Simulation summary

MnPd₂Au₅ (space group Pbam, orthorhombic) by r2SCAN -> principal component of the electric field gradient at the manganese site 1.32 ×10²¹ V/m², EFG asymmetry parameter η at the Mn site 0.24, absolute value of the nuclear quadrupole coupling constant of manganese 10.5 MHz, position of the highest-frequency peak in the manganese NQR spectrum 3.13 MHz, principal component of the electric field gradient at the palladium site -2.36 ×10²¹ V/m², EFG asymmetry parameter η at the Pd site 0.02
MgTiPd₆ (space group P4/mmm, tetragonal) by r2SCAN -> principal component of the electric field gradient at the magnesium site 0.23 ×10²¹ V/m², EFG asymmetry parameter η at the Mg site 0.00, absolute value of the nuclear quadrupole coupling constant of magnesium 1.09 MHz, position of the highest-frequency peak in the magnesium NQR spectrum 0.326 MHz, principal component of the electric field gradient at the titanium site -0.42 ×10²¹ V/m², EFG asymmetry parameter η at the Ti site 0.00